First-principles data

F (R-3m), at 2 GPa / SevenNet-l3i5+D3(BJ) (machine-learned potential) (remark: doubtful: it relaxed to a cell whose proportions differ from the given one's by over 8%; without LO-TO splitting) / top optical phonon 946 cm-1